| Crystal | Space group | Case | Functional | Result |
|---|---|---|---|---|
| V2Ni | Fmmm | - | LDA | average DOS within approximately ±0.2 eV of the Fermi level 1.001 states/eV per atom; average Fermi velocity 3.348 10⁵ m/s |
| ordered MgSe$_{0.5}$S$_{0.5}$ | P3m1 | SL with (m, n) = (1, 1) | r2SCAN | maximum zone-centre vibrational frequency of the computational cell 336.3 cm⁻¹ |
| In3GaAs2Sb2 | C2/m | - | PBEsol | bulk modulus B 64 GPa |
| ordered Mg$_{0.75}$Zn$_{0.25}$O | Cmmm | +2.4% equibiaxial strain in (001) | MS1 | calculated band-gap energy 3.49 eV |